## NbMoSi [Pnma], (001) surface, 16.1 Å film
DFT-PBEsol results
average DOS within approximately ±0.2 eV of the Fermi level: 0.801 states/eV per atom